Q: What does PBEsol give for A15 vanadium-gallium [Pm$\bar{3}$n] (moments aligned ferromagnetically)?
A: The net magnetic moment is 0.0 μB per atom.

Q: What does PBE give for VCrC [P2$_{1}$2$_{1}$2]?
A: The net magnetic moment is 0.0 μB per atom.

Q: What does PBE give for Cr$_{11}$MnAs$_{7}$ [Pm]?
A: The net magnetic moment is 0.5 μB per atom.

Q: What does PBEsol give for Hf$_{2}$TaTiO$_{8}$ [Pm]?
A: The net magnetic moment is 0.1 μB per atom.